Computed values

Crystal & Space group & Method & Volume per atom [Å^3/atom] \\
\hline
tetragonal Hg$_{2}$InVAs$_{4}$ & I-4 & DFT-PBE & 27.4 \\